Computed values

GeSi13 (space group Cm), at 1 GPa
functional: HSE06@PBE
calculated lowest direct band-gap energy E_dir: 1.290 eV

SrAg2Te2 (space group I4/mmm)
functional: DFT-LDA
electron effective mass m*: 0.08 m₀

Ta3W2CN4 (space group P3m1)
functional: r2SCAN+SOC
average DOS within approximately ±0.2 eV of the Fermi level: 0.212 states/eV per atom

Mn2Pt5Co (space group P3m1), ε_biax = +3% in the (0001) plane
functional: DFT (PBEsol)
remark: doubtful
E_strained − E_unstrained: 24.08 meV per atom

LaCoAs2 (space group P4/nmm)
functional: DFT (PBEsol)
V/N: 19.4 Å3/atom

TlAu2PO4 (space group I-42m), in the KAu2PO4 lattice
functional: HSE06 hybrid DFT
optical absorption threshold at 10 per micron: 3.142 eV
reflectance R at λ = 589 nm: 18.60 %
refractive index at a wavelength of 589 nm: 2.516
absorption index k at 589 nm: 0.029
refractive index at a wavelength of 193 nm: 2.109
absorption index k at 193 nm: 0.634

lutetium orthoniobate (space group I41/a), in the LuBiO4 lattice
functional: BEEF-vdW
electron effective mass m*: 2.10 m₀

Ca3Nb2TiO9 (space group P-3m1)
functional: DFT (PBEsol)
min. optical phonon freq. at Γ (imag. as negative): -130.4 cm⁻¹